Calculated properties

| compound | space group | system | functional | remark | result |
|---|---|---|---|---|---|
| freestanding (11-20)-oriented film of wurtzite AlN (P63mc, 3 cation layers thick) | - | zero adsorbate coverage | one-shot HSE06 on r2SCAN+rVV10 orbitals and geometries | not checked against measurements; the k-mesh can miss a band edge | ionisation energy (mean of both faces) 6.12 eV; electron affinity (mean of both faces) 2.91 eV; calculated band gap (counting any surface states) 3.2 eV |
| low-density amorphous structure of InGaZnO4 at 4.75 grams per cubic centimetre | - | Zn atom (neighbours O at 1.88, 1.97 and 1.98 Å; H at 1.74 Å; nearest metal In at 2.99 Å; 1.74 Å from the defect) at an O vacancy holding one H (charge +1; as H on metal; the missing O was bonded to 1 In, 1 Ga and 1 Zn; nearest metals In at 2.0 Å, Zn at 2.0 Å, Ga at 3.4 Å, In at 3.6 Å and Zn at 4.1 Å) | HSE06 on r2SCAN geometries | such values missed their lab check; a learned potential made the glass | quadrupole coupling C_Q of ⁶⁷Zn -20.2 MHz; field-gradient asymmetry η 0.77 |
| bare TiN(100) | - | trimethylgallium adsorbed, 1.16 nm² cell | r2SCAN+rVV10 | - | shortest distance from the molecule's Ga to the surface's N 2.07 Å; shortest distance from the molecule's C to the surface's Ti 2.66 Å; elongation of the molecule's most stretched Ga-C bond on adsorption 3 %; net Bader charge of the adsorbed molecule -0.15 e |
| hydroxylated α-cristobalite SiO2(101) with 4.9 single silanols per nm² | - | reaction O-MoOCl3* + NH3 → O-MoOCl2(NH2)* + HCl (co-reactant's ligand exchange; following O-H* + MoOCl4 → O-MoOCl3* + HCl; the grafted Mo is bonded to one O of the surface), cell cross-section 1.63 nm² parallel to the surface | ωB97M-V//r2SCAN+rVV10 | not checked against measurements | adsorption energy before reaction (negative if bound) -1.09 eV; reaction energy (from the separated reactants to the separated products) 0.59 eV; reaction energy (from the separated reactants to the separated products, at the best site found) 0.15 eV |
| wurtzite ZnO | P63mc | vacancy of Zn, charge +1, spin 3/2, about C3v symmetry, nucleus: Zn with 4 O at 1.91 to 2.00 Å, 3.29 Å from the atom with the most spin, mean of 3 alike | HSE06 hybrid DFT | the isotropic part lacks core polarization | isotropic ⁶⁷Zn hyperfine coupling a -1.74 MHz; axial ⁶⁷Zn hyperfine coupling b (A∥ = a + 2b) -0.15 MHz |
| CH2CC adsorbed on Al-terminated RuAl(100) precovered with 1.9 tmm per nm² | - | 1.07 nm² cell, tmm: trimethylenemethane | optB88-vdW//rev-vdW-DF2 | the same calculation in rev-vdW-DF2 missed its lab check on clean surfaces | formation energy (against CH4(g) and H2(g)) 4.10 eV; change in adsorption energy from the clean surface (positive if weaker) -0.02 eV |
| BaOs2P2 | I4/mmm | r2SCAN structure | HSE06 hybrid DFT | - | product ρλ of resistivity and mean free path (constant mean free path, along a) 22.0 ×10⁻¹⁶ Ω m²; product ρλ of resistivity and mean free path (constant mean free path, along c) 41.6 ×10⁻¹⁶ Ω m²; product ρλ of resistivity and mean free path (constant mean free path, from the conductivity's mean over directions) 26.1 ×10⁻¹⁶ Ω m² |
| 2H-MoSe2 | - | C interstitial (C_i) | HSE06 hybrid DFT | a lower state may be missing; this method missed its lab check on levels | zero phonon line (hole capture at charge -1) 0.84 eV; relaxation energy (hole capture at charge -1) 0.53 eV; mean phonon energy (hole capture at charge -1) 22 meV; lower bound on the Huang Rhys factor (hole capture at charge -1) 24.7; classical barrier to nonradiative capture (hole capture at charge -1) 0.04 eV |
| wurtzite GaN | - | vacancy–Al complex (v_Ga–Al_Ga), charge 0, spin 3/2, about Cs symmetry, nucleus: Ga with 4 N at 1.93 to 1.95 Å, 1.93 Å from the atom with the most spin, mean of 2 alike | r2SCAN on HSE06 geometries | the isotropic part lacks core polarization; in a test radical the isotropic part was over 25% off the all-electron value | isotropic ⁶⁹Ga hyperfine coupling a -31.5 MHz; axial ⁶⁹Ga hyperfine coupling b (A∥ = a + 2b) 0.97 MHz |
| Ar–Fe pair (neutral atoms, isolated) | - | CM-frame energies, classical scattering off the repulsive wall of the lowest electronic state found | scalar-relativistic ωB97M-V | not checked against measurements | momentum-transfer cross section (at 100 eV) 3.13 Å²; momentum-transfer cross section (at 300 eV) 1.81 Å²; momentum-transfer cross section (at 1000 eV) 0.950 Å²; momentum-transfer cross section (at 3000 eV) 0.448 Å² |
| bare amorphous HfO2 | - | etch step *Hf + *OH + HCl(g) → *Hf-Cl + H2O(g) (HCl turning OH into H2O; once the site has reacted with 1 HCl), 1.19 nm² cell | r2SCAN+rVV10 | not checked against measurements; one patch of a glass that a learned potential made | adsorption energy before reaction (negative if bound) -0.48 eV; reaction energy (from the separated reactants to the separated products) 0.16 eV; reaction energy (from the separated reactants to the adsorbed products, before desorption) -0.26 eV; desorption energy of the gaseous product 0.42 eV |
| diamond cubic Si | - | Ti interstitial (Ti_i), most stable geometry for each charge state | HSE06 hybrid DFT | a charge isn't stable at this strain | change in formation energy at +2% biaxial strain in the (001) plane in the most favourable orientation (charge +2, Fermi level at the valence band top) 171 meV |
| Pbca HfO2 doped with V on 12.5% of cation sites, charge-compensated by vacancies on 3.12% of cation sites | - | stress-free, Hf27V4O64 SQS supercell, one configuration | HSE06 on r2SCAN+rVV10 geometries | not checked against measurements | highest filled level relative to the polar Pca21 phase's (aligned at the anions) 0.07 eV; lowest empty level relative to the polar Pca21 phase's (aligned at the anions) -0.42 eV |
| layered hexagonal Al0.67Sc0.33N with Ti donors on 6.25% of the cation sublattice and compensating metal-site vacancies on 2.08% of it, flat layers imposed | - | stress-free, Al28Sc16Ti3N48 SQS supercell, one configuration | r2SCAN+rVV10 | - | effective coordination number of Al 4.5; mean bond length of Al 1.974 Å; effective coordination number of Sc 4.8; mean bond length of Sc 2.109 Å; effective coordination number of Ti 4.7; mean bond length of Ti 1.985 Å |
| bare GaAs (110) substrate | - | N atom (in C6H18HfN3; bonded to 2 C and Hf; one of 2 alike) of the adsorbed product of the step Hf(NMe2)4 → Hf(NMe2)3* + NMe2*, adsorbate coverage of 0.74 per nm² | r2SCAN ΔSCF on r2SCAN+rVV10 geometries | not checked against measurements; the product may have lower forms | core-level N 1s binding-energy shift (relative to N bonded to 2 C and Hf in gaseous Hf(NMe2)4) 0.24 eV; initial-state part of the N 1s shift (relative to N bonded to 2 C and Hf in gaseous Hf(NMe2)4) 1.80 eV; final-state (screening) part of the N 1s shift (relative to N bonded to 2 C and Hf in gaseous Hf(NMe2)4) -1.56 eV |
| Ir(CH2CHCH2)3/SiH3N(CH3)2 thermal ALD process for IrSi on Si-terminated IrSi(011) (b < a < c) | - | doses: 10 Pa for 2 s then 100 Pa for 10 s, with 5 s purges | a mean-field microkinetic model on optB88-vdW//rev-vdW-DF2 (worse than guessing on published processes) | this model missed its lab check; growth from the precursor alone may be false; the model has no sink for the precursor's carbon, so any that stays limits growth; no growth of IrSi, with solid SiC favoured; that may be false, as this functional puts deposition too far uphill | net Ir growth per cycle (100 °C) 0.00 atoms/nm²; net Si growth per cycle (100 °C) 0.00 atoms/nm² |